Relaxed structures from a DFT study of Au on Al's site in YAl3N4 (Cm)

They can include metastable forms and reference structures, such as a clean host or a free molecule. Learned potentials proposed many of the starting structures, and made any amorphous part.

A periodic cell (Al26AuN36Y9, charge +4), relaxed in r2SCAN with forces of up to 0.30 eV/Å left:
72
Lattice="0 -9.8123 0 9.1326 0 5.0285 -8.6343 -4.9061 5.0669" pbc="T T T"
Y -0.027 -0.069 0.117
N 0.148 -4.873 1.281
N 0.203 -8.201 1.432
N 0.348 -1.701 1.56
Al 2.154 -1.62 1.664
Al 2.024 -8.088 1.976
Al 1.866 -4.872 2.015
Al -1.474 -8.085 2.305
Al -1.363 -4.905 2.38
Al -1.337 -1.756 2.43
N -1.598 -9.838 3.093
N 4.739 -8.18 3.38
N -1.19 -6.526 3.369
N 4.745 -4.928 3.392
N -1.234 -3.316 3.515
N 4.519 -1.661 3.485
N -4.737 -9.841 3.849
Au 0.32 -9.353 3.849
N 1.64 -7.787 3.801
N -4.588 -6.524 3.941
N 1.308 -4.841 3.913
N -4.655 -3.305 3.854
N 7.23 -6.597 3.984
N 7.186 -0.065 3.993
Al 6.312 -8.211 4.445
Al 0.437 -6.5 4.39
Al -5.513 -4.911 4.378
Al 6.33 -4.927 4.448
Al -5.484 -11.555 4.512
Al -5.443 -8.12 4.474
Al 6.208 -1.676 4.493
Al 0.144 -3.678 4.671
Y 2.789 -11.432 4.973
Y -2.771 -9.834 4.985
Y -2.658 -6.528 5.013
Y 3.247 -4.934 4.993
Y -8.575 -11.47 5.06
Y 3.352 -8.21 5.095
Y -2.825 -3.321 5.06
N 0.484 -10.255 5.672
N 3.564 -10.004 6.282
N -2.582 -8.192 6.349
N 3.299 -3.211 6.269
N -2.541 -11.455 6.353
N -5.742 -11.402 6.434
N -5.711 -8.203 6.439
N 5.974 -8.137 6.396
N 3.349 -6.527 6.394
N -5.698 -4.852 6.416
N -2.514 -4.942 6.425
N 6.122 -1.759 6.443
N 0.112 -6.581 6.486
N 6.014 -4.904 6.451
N -0.118 -9.881 6.638
N 0.106 -3.343 6.556
Al 5.298 -9.902 7.032
Al 5.029 -3.265 7.018
Al 5.052 -6.506 7.092
Al -0.995 -8.003 7.202
Al -0.859 -4.996 7.225
Al -1.004 -11.736 7.263
Al -4.02 -11.444 7.498
Al -4.022 -8.196 7.523
Al 1.879 -6.57 7.484
Al -3.999 -4.929 7.534
Al 1.933 -3.321 7.526
Al 2.685 -9.871 7.862
N 2.064 -11.502 8.498
N 2.08 -8.213 8.476
N 1.935 -4.948 8.524
N -1.45 -8.165 9.007
Y 0.525 -8.137 10.054

A periodic cell (Al26AuN36Y9, charge -4), relaxed in r2SCAN with forces of up to 0.19 eV/Å left:
72
Lattice="0 -9.8123 0 9.1326 0 5.0285 -8.6343 -4.9061 5.0669" pbc="T T T"
Y 0.007 -9.812 0.089
N 0.131 -4.906 1.225
N 0.147 -8.083 1.314
N 0.136 -1.74 1.292
Al 1.818 -4.9 2.012
Al 1.876 -8.076 2.057
Al 1.854 -1.713 2.059
Al -1.443 -8.117 2.283
Al -1.455 -1.703 2.267
Al -1.301 -4.902 2.412
N -1.907 -9.818 2.785
N 4.674 -8.203 3.386
N -1.241 -6.554 3.388
N -1.249 -3.247 3.391
N 4.661 -1.613 3.388
N 4.652 -4.912 3.473
N 1.608 -7.782 3.841
N 1.132 -4.881 3.871
N 1.519 -1.903 3.856
N 7.202 -9.817 3.99
N 7.062 -6.591 3.987
N -4.535 -6.502 3.994
N -4.541 -3.312 3.98
N 7.058 -3.233 3.963
N -4.56 -9.81 4.054
Al 6.254 -8.184 4.445
Al 0.395 -6.569 4.408
Al 0.392 -3.219 4.402
Al 6.25 -1.643 4.436
Al -5.396 -11.454 4.543
Al -5.485 -4.908 4.501
Al 6.269 -4.908 4.485
Al -5.398 -8.17 4.553
Au 0.328 -9.724 4.85
Y -2.46 -9.82 4.946
Y 3.037 -4.941 4.951
Y -2.636 -13.064 5.09
Y 3.248 -11.434 5.119
Y 3.272 -8.21 5.133
Y -2.622 -6.579 5.095
N 5.894 -1.787 6.349
N -2.555 -11.397 6.413
N -2.571 -8.245 6.414
N 5.895 -8.042 6.357
N 3.342 -6.474 6.393
N -2.561 -4.913 6.42
N 3.325 -3.37 6.367
N -5.755 -11.411 6.49
N 3.462 -9.834 6.524
N -5.767 -8.202 6.508
N -5.845 -4.901 6.48
N 6.039 -4.908 6.516
N 0.115 -6.528 6.583
N 0.106 -3.261 6.582
Al 5.046 -6.488 7.109
Al 5.033 -3.334 7.095
Al -0.841 -11.351 7.211
Al 5.294 -9.819 7.21
Al -0.822 -8.306 7.155
Al -0.859 -4.905 7.194
Al -4.044 -11.432 7.516
Al -4.046 -8.199 7.52
Al 1.912 -6.524 7.537
Al -4.102 -4.909 7.486
Al 1.911 -3.298 7.533
Al 2.06 -9.823 7.729
N 0.191 -9.832 7.754
N 2.007 -4.909 8.546
N 2.193 -11.563 8.566
N 2.195 -8.08 8.564
Y 0.46 -11.407 9.894
Y 0.449 -8.227 9.875

A periodic cell (Al26AuN36Y9, charge -1, atomic moments summing to 0.8 μB), relaxed in r2SCAN with forces of up to 0.17 eV/Å left:
72
Lattice="0 -9.8123 0 9.1326 0 5.0285 -8.6343 -4.9061 5.0669" pbc="T T T"
Y 0.006 -9.816 0.018
N 0.165 -8.122 1.29
N 0.141 -4.907 1.318
N 0.166 -1.691 1.29
Al 1.872 -8.12 2.037
Al 1.871 -1.69 2.039
Al 1.846 -4.906 2.067
Al -1.346 -8.115 2.356
Al -1.345 -4.907 2.43
Al -1.346 -1.697 2.356
N -1.339 -9.812 3.133
N 4.688 -8.178 3.425
N -1.246 -6.535 3.422
N 4.699 -4.905 3.435
N -1.245 -3.277 3.421
N 4.69 -1.633 3.424
N 1.404 -7.885 3.836
N 1.4 -1.917 3.84
N 1.245 -4.903 3.93
N -4.531 -9.811 4.001
N 7.2 -9.811 3.963
N 7.158 -6.563 3.986
N -4.608 -6.53 3.966
N -4.609 -3.284 3.966
N 7.158 -3.249 3.986
Al 0.379 -6.498 4.446
Al 0.378 -3.312 4.447
Al -5.457 -11.44 4.498
Al -5.46 -8.184 4.5
Al 6.29 -8.183 4.47
Al -5.508 -4.908 4.483
Al 6.297 -4.907 4.476
Al 6.293 -1.627 4.468
Au 0.421 -9.812 4.572
Y -2.54 -9.812 5.011
Y 3.161 -4.912 5.007
Y 3.182 -11.436 5.05
Y 3.178 -8.197 5.051
Y -2.699 -6.54 5.067
Y -2.699 -3.273 5.065
N -2.554 -11.428 6.399
N 3.381 -9.816 6.436
N -2.555 -8.197 6.401
N 3.355 -6.534 6.372
N -2.565 -4.906 6.414
N 3.356 -3.288 6.372
N -5.777 -11.42 6.49
N -5.779 -8.202 6.491
N 5.997 -8.155 6.474
N 0.099 -6.543 6.541
N -5.825 -4.906 6.507
N 6.023 -4.907 6.495
N 0.098 -3.27 6.542
N 6 -1.66 6.472
N 0.1 -9.812 6.949
Al 5.095 -9.813 7.138
Al 5.053 -6.529 7.117
Al 5.054 -3.286 7.117
Al -0.876 -11.449 7.204
Al -0.876 -8.175 7.203
Al -0.861 -4.907 7.165
Al -4.044 -11.436 7.503
Al -4.045 -8.188 7.504
Al 1.899 -6.541 7.508
Al -4.066 -4.905 7.508
Al 1.898 -3.273 7.506
Al 1.926 -9.815 7.571
N 2.085 -11.472 8.51
N 2.083 -8.157 8.51
N 2.007 -4.907 8.493
Y 0.507 -11.425 10.025
Y 0.507 -8.198 10.026

A periodic cell (Al26AuN36Y9, charge -1, atomic moments summing to 0.7 μB), relaxed in r2SCAN with forces of up to 0.15 eV/Å left:
72
Lattice="0 -9.8123 0 9.1326 0 5.0285 -8.6343 -4.9061 5.0669" pbc="T T T"
Y -0.028 -9.81 0.108
N 0.117 -4.908 1.332
N 0.159 -8.115 1.38
N 0.157 -1.698 1.372
Al 1.886 -8.096 2.088
Al 1.824 -4.904 2.08
Al 1.881 -1.711 2.086
Al -1.44 -8.103 2.332
Al -1.439 -1.714 2.332
Al -1.366 -4.907 2.451
N -1.766 -9.814 2.906
N 4.694 -8.166 3.399
N -1.271 -6.548 3.444
N 4.708 -4.907 3.447
N -1.272 -3.268 3.443
N 4.693 -1.647 3.399
N 1.462 -7.825 3.92
N 1.195 -4.901 3.932
N 1.445 -1.97 3.918
N 7.194 -9.811 3.982
N -4.64 -6.52 3.975
N 7.195 -6.545 3.967
N -4.641 -3.288 3.971
N 7.191 -3.267 3.968
N -4.521 -9.81 4.08
Au 0.866 -9.802 4.292
Al 6.29 -8.159 4.444
Al 6.289 -1.653 4.446
Al -5.454 -11.426 4.519
Al -5.455 -8.197 4.52
Al 0.354 -6.489 4.474
Al -5.547 -4.905 4.506
Al 6.305 -4.906 4.484
Al 0.352 -3.318 4.476
Y -2.449 -9.818 4.982
Y 3.123 -4.916 4.985
Y -2.735 -13.083 5.073
Y 3.283 -11.431 5.125
Y 3.295 -8.2 5.132
Y -2.733 -6.542 5.077
N -2.544 -11.426 6.393
N -2.544 -8.204 6.392
N 5.944 -8.048 6.381
N 3.317 -6.488 6.405
N -2.566 -4.906 6.421
N 3.315 -3.334 6.396
N 5.949 -1.767 6.381
N -5.797 -11.416 6.51
N 3.502 -9.82 6.525
N -5.798 -8.206 6.512
N -5.833 -4.905 6.533
N 6.016 -4.907 6.502
N 0.089 -6.532 6.557
N 0.09 -3.28 6.556
N 0.12 -9.813 6.956
Al 5.025 -6.494 7.116
Al 5.023 -3.318 7.112
Al -0.878 -11.485 7.201
Al 5.308 -9.815 7.223
Al -0.88 -8.141 7.202
Al -0.873 -4.906 7.189
Al -4.044 -11.42 7.494
Al -4.043 -8.205 7.495
Al 1.874 -6.527 7.536
Al -4.071 -4.907 7.514
Al 1.876 -3.29 7.535
Al 2.001 -9.815 7.592
N 2.074 -11.469 8.525
N 2.076 -8.161 8.524
N 1.948 -4.908 8.553
Y 0.521 -11.439 10.063
Y 0.518 -8.191 10.06

A periodic cell (Al53AuN72Y18, atomic moments summing to 1.5 μB), relaxed in r2SCAN with forces of up to 0.19 eV/Å left:
144
Lattice="-6.4205 -3.2708 -10.0826 -5.9223 -11.4476 0.0128 -11.8446 6.5415 0.0256" pbc="T T T"
Y -12.315 -4.902 -10.062
Y -12.308 -1.628 -10.064
N -12.179 -13.039 -8.778
N -18.095 1.607 -8.752
N -12.199 -9.797 -8.733
N -18.126 -8.179 -8.702
N -12.191 -6.538 -8.721
N -18.115 -4.923 -8.702
N -12.175 -3.265 -8.71
N -18.116 -1.65 -8.71
N -9.541 -1.607 -8.655
N -12.199 0.012 -8.721
N -15.46 -9.808 -8.602
N -21.366 -8.177 -8.621
N -9.515 -8.18 -8.614
N -15.451 -6.543 -8.589
N -21.343 -4.879 -8.643
N -9.524 -4.922 -8.635
N -15.45 -3.273 -8.597
N -15.423 -0.03 -8.648
Al -22.301 -6.498 -8.05
Al -16.375 1.596 -8.054
Al -10.489 -9.8 -8.001
Al -16.419 -8.176 -7.968
Al -10.484 -6.544 -7.989
Al -16.412 -4.916 -7.967
Al -10.46 -3.265 -7.987
Al -16.409 -1.651 -7.975
Al -10.495 0.015 -7.986
Al -7.753 -4.955 -7.702
Al -7.765 -1.574 -7.719
Al -13.691 -9.787 -7.634
Al -19.608 -8.182 -7.596
Al -13.678 -6.53 -7.618
Al -19.604 -4.918 -7.603
Al -13.674 -3.267 -7.62
Al -19.605 -1.656 -7.61
Al -13.678 -0.002 -7.614
N -7.741 -3.26 -6.887
N -13.581 -11.426 -6.653
N -7.65 -6.556 -6.655
N -13.563 -8.16 -6.633
N -19.502 -6.55 -6.596
N -13.539 -4.894 -6.634
N -19.484 -3.287 -6.617
N -13.543 -1.639 -6.632
N -13.577 1.63 -6.611
N -10.957 -12.821 -6.268
N -16.873 1.367 -6.242
N -11.061 -9.754 -6.134
N -16.987 -8.184 -6.103
N -11.047 -6.522 -6.124
N -16.98 -4.931 -6.102
N -11.008 -3.26 -6.107
N -16.979 -1.696 -6.108
N -11.055 0.004 -6.118
Al -11.967 -11.363 -5.635
Al -11.946 -8.142 -5.61
Al -17.875 -6.554 -5.583
Al -11.924 -4.887 -5.606
Al -17.869 -3.308 -5.588
Al -11.927 -1.638 -5.601
Al -17.886 -0.087 -5.607
Al -11.951 1.632 -5.596
Au -6.06 -3.232 -5.378
Y -9.038 -3.276 -5.07
Y -9.138 -9.827 -5.039
Y -15.055 -8.185 -5.02
Y -9.13 -6.535 -5.026
Y -15.042 -4.901 -5.03
Y -3.258 -1.668 -5.032
Y -15.045 -1.617 -5.029
Y -9.129 -0.021 -5.029
Y -15.098 1.676 -5.007
N -8.968 -11.47 -3.693
N -8.976 -8.184 -3.698
N -14.886 -6.539 -3.687
N -8.968 -4.89 -3.681
N -14.89 -3.26 -3.691
N -8.961 -1.666 -3.679
N -14.884 0.028 -3.686
N -8.958 1.619 -3.695
N -12.226 -8.174 -3.573
N -6.305 -6.549 -3.571
N -12.221 -4.899 -3.57
N -18.153 -3.28 -3.552
N -12.219 -1.63 -3.566
N -6.298 -0.005 -3.578
N -12.211 1.638 -3.558
N -14.879 3.273 -3.616
N -18.138 -6.548 -3.542
N -6.298 -3.284 -3.178
Al -7.275 -8.185 -2.955
Al -13.182 -6.538 -2.947
Al -19.109 -4.917 -2.924
Al -7.291 -4.926 -2.882
Al -13.186 -3.266 -2.948
Al -7.283 -1.63 -2.88
Al -13.178 0.011 -2.942
Al -7.256 1.63 -2.95
Al -13.165 3.27 -2.918
Al -10.461 -8.175 -2.587
Al -16.368 -6.541 -2.577
Al -10.458 -4.896 -2.577
Al -16.374 -3.273 -2.582
Al -10.452 -1.646 -2.576
Al -16.361 0.002 -2.569
Al -4.524 -0.001 -2.588
Al -10.444 1.625 -2.587
Al -4.486 -3.276 -2.481
N -10.334 -9.81 -1.606
N -10.346 -6.544 -1.599
N -16.253 -4.906 -1.595
N -4.37 -4.943 -1.562
N -10.334 -3.271 -1.577
N -16.235 -1.638 -1.606
N -4.376 -1.608 -1.568
N -10.325 0 -1.594
N -10.31 3.265 -1.619
N -7.843 -8.173 -1.088
N -13.753 -6.542 -1.083
N -13.752 -3.273 -1.084
N -13.727 -0.004 -1.075
N -1.898 0.009 -1.092
N -7.813 1.627 -1.082
N -7.866 -4.931 -1.033
N -7.849 -1.619 -1.027
N -13.744 3.268 -1.045
Al -8.721 -9.806 -0.582
Al -14.64 -4.907 -0.577
Al -14.628 -1.629 -0.577
Al -2.778 -1.626 -0.56
Al -8.701 3.259 -0.59
Al -8.744 -6.549 -0.549
Al -8.728 -3.271 -0.536
Al -8.721 0.006 -0.547
Al -14.62 1.618 -0.525
Y -5.901 -8.139 -0.038
Y -11.839 -6.538 0.019
Y -17.74 -4.902 0.03
Y -5.912 -4.886 0.003
Y -11.842 -3.28 0.026
Y -11.816 -0.019 0.025
Y -11.801 3.239 -0.005

A periodic cell (Al53AuN72Y18, charge +2, atomic moments summing to 1.3 μB), relaxed in r2SCAN with forces of up to 0.18 eV/Å left:
144
Lattice="-6.4205 -3.2708 -10.0826 -5.9223 -11.4476 0.0128 -11.8446 6.5415 0.0256" pbc="T T T"
Y -18.198 -3.265 -10.055
Y -12.3 -1.615 -10.05
Y -18.249 -6.527 -10.032
Y -6.369 -3.254 -9.995
N -12.17 -12.99 -8.762
N -12.212 -6.519 -8.766
N -12.211 -9.752 -8.742
N -18.142 -8.173 -8.685
N -21.319 -8.105 -8.661
N -18.111 -4.882 -8.692
N -21.328 -4.825 -8.656
N -12.156 -3.282 -8.732
N -18.124 -1.588 -8.715
N -9.567 -1.58 -8.663
N -12.222 0.047 -8.721
N -15.478 -9.798 -8.593
N -9.494 -8.162 -8.583
N -15.471 -6.529 -8.599
N -9.487 -4.942 -8.641
N -15.459 -3.241 -8.596
N -15.378 -0.024 -8.64
N -17.965 1.586 -8.593
Al -16.166 1.654 -8.365
Al -10.51 -9.772 -7.991
Al -16.436 -8.17 -7.958
Al -10.514 -6.531 -8.015
Al -22.284 -6.405 -8.03
Al -16.406 -4.897 -7.96
Al -10.441 -3.251 -7.979
Al -16.41 -1.618 -7.979
Al -10.524 0.042 -7.989
Al -7.799 -1.533 -7.735
Al -13.705 -9.762 -7.635
Al -19.589 -8.145 -7.55
Al -13.688 -6.512 -7.632
Al -19.599 -4.876 -7.599
Al -7.736 -4.943 -7.65
Al -13.665 -3.264 -7.64
Al -19.601 -1.649 -7.595
Al -13.657 0.008 -7.576
N -7.793 -3.237 -6.945
N -13.594 -11.404 -6.648
N -13.613 -8.136 -6.632
N -19.496 -6.497 -6.592
N -7.631 -6.543 -6.583
N -13.554 -4.875 -6.649
N -19.459 -3.25 -6.586
N -13.54 -1.648 -6.645
N -13.748 1.645 -6.55
N -10.867 -12.698 -6.257
N -11.113 -6.506 -6.17
N -11.08 -9.71 -6.133
N -17.051 -8.189 -6.1
N -16.957 -4.911 -6.094
N -10.984 -3.251 -6.106
N -16.959 -1.641 -6.074
N -11.121 0.033 -6.135
Au -5.97 -3.195 -5.82
Al -11.967 -11.338 -5.645
Al -11.993 -8.129 -5.624
Al -17.87 -6.527 -5.581
Al -11.94 -4.862 -5.627
Al -17.854 -3.325 -5.556
Al -11.923 -1.637 -5.614
Al -12.035 1.638 -5.569
Al -6.234 -6.877 -5.419
Y -9.005 -3.284 -5.068
Y -9.188 0.016 -5.059
Y -9.16 -9.867 -5.039
Y -15.11 -8.185 -5.015
Y -9.251 -6.575 -5.048
Y -15.02 -4.908 -5.013
Y -3.222 -1.677 -5.007
Y -14.988 -1.608 -5.004
Y -15.424 1.71 -5.019
N -14.587 3.145 -3.769
N -8.921 -11.482 -3.662
N -8.975 -8.204 -3.707
N -14.888 -6.554 -3.671
N -9.041 -4.943 -3.706
N -5.427 -3.452 -3.744
N -14.898 -3.259 -3.677
N -9.009 -1.635 -3.713
N -14.898 0.11 -3.728
N -8.929 1.624 -3.689
N -12.211 -8.166 -3.572
N -12.244 -4.899 -3.581
N -12.253 -1.62 -3.588
N -6.291 -0.013 -3.557
N -6.321 -6.559 -3.516
N -18.063 -6.524 -3.531
N -18.138 -3.273 -3.532
N -12.092 1.597 -3.546
N -6.58 -3.316 -3.195
Al -13.182 -6.546 -2.954
Al -13.168 0.048 -2.964
Al -7.236 1.647 -2.953
Al -12.954 3.236 -3.003
Al -7.315 -8.253 -2.907
Al -19.069 -4.925 -2.89
Al -13.184 -3.257 -2.948
Al -7.399 -1.481 -2.857
Al -7.459 -5.081 -2.827
Al -10.463 -8.192 -2.578
Al -10.511 -4.905 -2.577
Al -16.373 -3.26 -2.563
Al -10.488 -1.646 -2.589
Al -4.501 -0.021 -2.59
Al -10.393 1.599 -2.561
Al -16.342 -6.522 -2.541
Al -16.303 0.007 -2.522
Al -3.798 -3.322 -2.3
N -10.326 -9.836 -1.601
N -10.366 -6.559 -1.59
N -16.273 -4.884 -1.552
N -10.352 -3.273 -1.591
N -16.209 -1.623 -1.599
N -4.296 -1.648 -1.604
N -10.3 -0.023 -1.584
N -10.361 3.258 -1.567
N -4.302 -4.955 -1.521
N -7.853 -8.173 -1.067
N -13.79 -6.537 -1.086
N -13.726 -3.254 -1.09
N -13.69 -0.009 -1.086
N -7.811 1.629 -1.081
N -13.845 3.257 -1.131
N -7.913 -4.95 -1.015
N -7.856 -1.619 -1.023
N -1.846 0.021 -1.043
Al -8.723 -9.805 -0.556
Al -14.62 -4.86 -0.622
Al -14.6 -1.622 -0.57
Al -8.703 3.244 -0.617
Al -8.783 -6.568 -0.506
Al -8.758 -3.266 -0.529
Al -2.76 -1.565 -0.515
Al -8.719 0.013 -0.521
Al -14.592 1.543 -0.442
Y -5.892 -8.107 -0.038
Y -11.872 -6.512 0.018
Y -5.925 -4.868 -0.041
Y -5.865 -1.619 -0.043
Y -11.895 3.296 0.01

A periodic cell (Al53AuN72Y18, charge +4), relaxed in r2SCAN with forces of up to 0.34 eV/Å left:
144
Lattice="-6.4205 -3.2708 -10.0826 -5.9223 -11.4476 0.0128 -11.8446 6.5415 0.0256" pbc="T T T"
Y -18.326 0.045 -10.055
Y -12.274 -11.491 -10.005
Y -18.235 -6.528 -10.038
Y -12.311 -1.616 -10.043
Y -6.352 -3.259 -9.907
N -12.217 -6.541 -8.766
N -12.202 -9.809 -8.729
N -18.135 -8.183 -8.704
N -21.3 -8.095 -8.663
N -18.093 -4.869 -8.712
N -21.292 -4.795 -8.678
N -12.16 -3.291 -8.727
N -18.133 -1.58 -8.717
N -9.611 -1.562 -8.663
N -15.376 -0.042 -8.654
N -12.251 0.061 -8.731
N -15.473 -9.8 -8.585
N -9.496 -8.165 -8.572
N -15.469 -6.532 -8.624
N -9.491 -4.957 -8.623
N -15.458 -3.246 -8.618
N -12.124 -13.074 -8.489
N -17.935 1.583 -8.51
Al -16.113 1.641 -8.397
Al -10.497 -9.762 -7.972
Al -16.434 -8.174 -7.971
Al -10.53 -6.538 -8.007
Al -22.113 -6.363 -8.011
Al -16.391 -4.897 -7.978
Al -10.462 -3.261 -7.96
Al -16.41 -1.629 -7.986
Al -10.569 0.069 -7.991
Al -7.942 -1.506 -7.716
Al -13.713 -9.76 -7.627
Al -19.567 -8.155 -7.558
Al -13.701 -6.515 -7.638
Al -7.758 -4.984 -7.625
Al -19.556 -4.86 -7.603
Al -13.678 -3.266 -7.644
Al -19.598 -1.659 -7.588
Al -13.675 0.004 -7.579
N -7.927 -3.267 -6.957
N -13.574 -4.879 -6.656
N -13.564 -1.649 -6.654
N -13.598 -11.397 -6.626
N -13.618 -8.136 -6.636
N -19.481 -6.498 -6.626
N -19.453 -3.254 -6.57
N -7.619 -6.556 -6.534
N -13.802 1.653 -6.541
Au -6.037 -2.678 -6.251
N -10.684 -12.515 -6.223
N -11.119 -6.488 -6.168
N -11.068 -9.658 -6.123
N -17.065 -8.206 -6.113
N -16.951 -4.928 -6.104
N -11.018 -3.248 -6.097
N -16.951 -1.678 -6.071
N -11.161 0.039 -6.144
Al -11.957 -11.254 -5.621
Al -12.004 -8.1 -5.62
Al -17.854 -6.537 -5.613
Al -11.965 -4.862 -5.63
Al -11.953 -1.633 -5.62
Al -12.07 1.638 -5.573
Al -17.845 -3.358 -5.549
Al -6.279 -7.024 -5.356
Y -9.071 -3.284 -5.057
Y -9.229 0.049 -5.066
Y -9.151 -9.868 -5.016
Y -15.125 -8.168 -5.023
Y -9.273 -6.582 -5.029
Y -15.026 -4.898 -5.007
Y -14.987 -1.621 -4.995
Y -15.521 1.679 -5.04
Y -14.941 4.888 -4.933
N -5.959 -3.701 -4.475
N -8.949 -8.202 -3.679
N -14.921 -6.544 -3.663
N -9.003 -4.941 -3.696
N -9.014 -1.612 -3.738
N -14.933 0.121 -3.74
N -8.947 1.646 -3.691
N -14.753 3.109 -3.735
N -8.906 -11.461 -3.611
N -12.215 -8.148 -3.569
N -12.245 -4.901 -3.58
N -14.909 -3.26 -3.65
N -12.27 -1.613 -3.597
N -6.283 0.013 -3.572
N -12.139 1.607 -3.554
N -6.304 -6.606 -3.49
N -18.13 -6.549 -3.542
N -6.57 -3.359 -3.478
N -18.13 -3.288 -3.517
Al -13.205 -6.538 -2.955
Al -13.193 0.05 -2.977
Al -7.253 1.682 -2.955
Al -13.027 3.214 -3.019
Al -7.298 -8.286 -2.856
Al -13.184 -3.257 -2.944
Al -7.427 -1.397 -2.885
Al -7.458 -5.198 -2.799
Al -19.057 -4.919 -2.847
Al -10.464 -8.188 -2.571
Al -10.504 -4.908 -2.573
Al -10.498 -1.636 -2.601
Al -4.504 -0.007 -2.575
Al -10.419 1.613 -2.567
Al -16.377 -6.531 -2.535
Al -16.382 -3.267 -2.542
Al -16.306 -0.013 -2.495
Al -3.717 -3.312 -2.144
N -10.325 -9.825 -1.587
N -10.334 -6.559 -1.588
N -10.347 -3.268 -1.615
N -4.308 -1.637 -1.586
N -10.304 -0.018 -1.603
N -10.384 3.256 -1.553
N -4.326 -4.95 -1.517
N -16.312 -4.891 -1.516
N -16.237 -1.632 -1.546
N -13.807 -6.538 -1.088
N -13.723 -3.255 -1.086
N -7.844 -1.624 -1.072
N -13.706 -0.006 -1.101
N -7.81 1.629 -1.093
N -13.868 3.259 -1.112
N -7.801 -8.187 -1.01
N -7.892 -4.952 -1.018
N -1.823 0.027 -0.984
Al -14.622 -4.86 -0.638
Al -8.753 -3.268 -0.556
Al -14.589 -1.62 -0.577
Al -8.711 3.236 -0.626
Al -8.732 -9.799 -0.545
Al -8.766 -6.58 -0.483
Al -2.769 -1.531 -0.469
Al -8.722 0.017 -0.54
Al -14.602 1.513 -0.412
Y -11.878 -6.514 -0.009
Y -5.926 -4.909 -0.012
Y -5.887 -1.634 -0.029
Y -11.78 0.018 0.01

A periodic cell (Al53AuN72Y18, charge -2), relaxed in r2SCAN:
144
Lattice="-6.4205 -3.2708 -10.0826 -5.9223 -11.4476 0.0128 -11.8446 6.5415 0.0256" pbc="T T T"
Y -18.255 -6.54 -10.05
Y -18.23 -3.293 -10.054
Y -12.249 -4.878 -10
Y -6.405 -3.266 -10.038
Y -12.228 -1.653 -9.995
N -12.194 -13.019 -8.753
N -12.223 -9.786 -8.744
N -18.123 -8.17 -8.699
N -12.221 -6.567 -8.713
N -9.573 -5.035 -8.727
N -21.344 -4.869 -8.651
N -18.109 -4.914 -8.688
N -18.12 -1.662 -8.7
N -9.585 -1.496 -8.747
N -12.218 0.037 -8.711
N -18.11 1.589 -8.729
N -15.473 -9.782 -8.593
N -21.362 -8.178 -8.63
N -9.523 -8.204 -8.612
N -15.454 -6.53 -8.562
N -15.422 -3.271 -8.563
N -12.054 -3.265 -8.608
N -15.421 -0.049 -8.641
Al -10.515 -9.795 -8.003
Al -16.42 -8.163 -7.955
Al -10.504 -6.575 -8.003
Al -22.316 -6.461 -8.01
Al -16.413 -1.666 -7.959
Al -10.507 0.046 -7.987
Al -16.388 1.557 -8.013
Al -16.405 -4.908 -7.949
Al -10.22 -3.266 -7.876
Al -7.835 -4.975 -7.755
Al -7.84 -1.556 -7.764
Al -13.702 -9.777 -7.626
Al -19.618 -8.179 -7.6
Al -13.682 -6.522 -7.597
Al -19.614 -4.918 -7.6
Al -13.603 -3.261 -7.586
Al -19.618 -1.668 -7.604
Al -13.681 -0.002 -7.597
N -8.182 -3.262 -7.16
N -7.673 -6.566 -6.659
N -13.608 -11.419 -6.648
N -13.587 -8.15 -6.614
N -19.487 -6.551 -6.603
N -13.509 -4.887 -6.604
N -19.498 -3.3 -6.601
N -13.514 -1.633 -6.595
N -13.566 1.639 -6.612
N -10.917 -12.684 -6.241
N -16.843 1.242 -6.221
N -11.096 -9.713 -6.139
N -16.981 -8.185 -6.09
N -11.058 -6.513 -6.124
N -16.973 -4.941 -6.085
N -16.997 -1.738 -6.099
N -11.045 0.012 -6.108
N -10.918 -3.252 -5.986
Au -5.551 -3.267 -5.969
Al -11.981 -11.338 -5.623
Al -11.961 -8.12 -5.606
Al -17.872 -6.559 -5.575
Al -11.877 -4.853 -5.575
Al -17.88 -3.326 -5.573
Al -11.88 -1.654 -5.566
Al -17.897 -0.112 -5.602
Al -11.947 1.63 -5.594
Y -8.795 -3.261 -5.052
Y -9.18 -9.847 -5.045
Y -15.058 -8.182 -4.989
Y -9.143 -6.533 -5.03
Y -15.029 -4.892 -5.021
Y -3.234 -1.664 -5.02
Y -15.062 -1.611 -5.032
Y -9.126 -0.017 -5.001
Y -15.081 1.661 -4.998
N -8.956 -11.456 -3.673
N -8.985 -8.194 -3.712
N -14.892 -6.524 -3.67
N -8.964 -4.901 -3.683
N -14.888 -3.251 -3.679
N -14.877 0.003 -3.664
N -8.948 1.626 -3.663
N -12.235 -8.157 -3.565
N -6.309 -6.564 -3.558
N -8.934 -1.645 -3.649
N -6.298 0.015 -3.562
N -12.207 1.633 -3.552
N -14.908 3.265 -3.594
N -18.141 -6.556 -3.532
N -12.221 -4.895 -3.538
N -18.146 -3.287 -3.538
N -12.203 -1.624 -3.53
N -6.364 -3.288 -3.099
Al -7.282 -8.183 -2.964
Al -13.184 -6.527 -2.93
Al -19.108 -4.914 -2.901
Al -7.291 -4.906 -2.86
Al -13.182 -3.257 -2.933
Al -13.176 0.002 -2.93
Al -7.24 1.63 -2.915
Al -13.198 3.258 -2.914
Al -7.253 -1.646 -2.824
Al -10.466 -8.173 -2.589
Al -16.373 -6.541 -2.554
Al -10.439 -4.882 -2.575
Al -16.375 -3.275 -2.566
Al -10.427 -1.645 -2.566
Al -16.365 -0.002 -2.56
Al -4.528 -0.004 -2.587
Al -10.44 1.628 -2.568
Al -4.564 -3.277 -2.516
N -10.34 -9.803 -1.619
N -10.354 -6.544 -1.598
N -4.366 -4.953 -1.557
N -16.268 -4.905 -1.57
N -10.317 -3.26 -1.556
N -16.233 -1.643 -1.591
N -4.383 -1.604 -1.577
N -10.3 0.008 -1.568
N -10.291 3.263 -1.598
N -7.843 -8.159 -1.107
N -13.759 -6.539 -1.069
N -13.751 -3.273 -1.072
N -13.718 -0.01 -1.065
N -1.893 0.01 -1.073
N -7.905 -4.939 -1.01
N -7.821 -1.597 -0.96
N -7.762 1.63 -1.039
N -13.722 3.248 -1.047
Al -8.726 -9.786 -0.596
Al -14.648 -4.906 -0.554
Al -2.786 -1.654 -0.581
Al -14.629 -1.628 -0.564
Al -8.679 3.248 -0.56
Al -8.756 -6.551 -0.542
Al -8.711 -3.253 -0.513
Al -8.692 0.018 -0.51
Al -14.622 1.614 -0.53
Y -5.91 -8.139 -0.037
Y -11.842 -6.529 0.019
Y -5.936 -4.879 -0.029
Y -11.791 3.235 0.006
